First-principles data

antifluorite Li2O, Re dopant on a Li site (ReLi), substitution level 1/32 / CAM-B3LYP / calculated electronic gap between occupied and empty levels 4.961 eV / net magnetic moment of the simulation cell (spin only) 4 μB / largest single-site spin moment (m_max) 1.893 μB
Sr2NiCuSb2 (P-6m2), Co dopant on a Ni site (CoNi), substitution level 1/4 / r²SCAN (remark: doubtful) / ΔE_sub 0.70 eV
Sc4Hf3ZrN8 (R-3m), neutral Sc vacancy (site 2 of 2), 32-atom cell / PBEsol / density of states N(E) averaged over approximately EF ± 0.4 eV 0.186 states/eV per atom
YCu2O4 (C2/c), Cl dopant on an O site (ClO), substitution level 1/16 / r²SCAN / density of states N(E) averaged over approximately EF ± 0.4 eV 0.189 states/eV per atom / spin polarisation near the Fermi level 85.48 % / net magnetic moment of the simulation cell (spin only) 5 μB / largest single-site spin moment (m_max) 0.564 μB
ZrSn3S5Te3 (P3m1), As dopant on a S site (AsS) (site 1 of 5), substitution level 1/15 / SevenNet-l3i5 (machine-learned potential) (remark: doubtful: it includes the strain energy of another functional's geometry) / ΔE_sub 0.90 eV
Lu4Te3O4 (C2/m) / MACE-MPA-0 (machine-learned potential) / volume per atom 19.4 Å^3/atom
InGa7AsSb7 (R3m) / PBEsol / lattice parameter along the a axis 4.319 Å / unit-cell parameter c 84.77 Å
HgTe (F-43m), Si substituting for Te, 1 in 27 / r²SCAN / ΔE_sub 1.94 eV